First-principles data

Zr(NEtMe)4 adsorbed on bare bixbyite Y2O3(111), coverage 0.52 per nm², intact / r2SCAN+rVV10 / closest bonding distance of adsorbate N to surface Y 2.54 Å / closest bonding distance of adsorbate Zr to surface O 2.16 Å / largest change in Zr-N bond length on adsorption 0.197 Å / largest change in C-N bond length on adsorption 0.023 Å / largest change in C-H bond length on adsorption 0.017 Å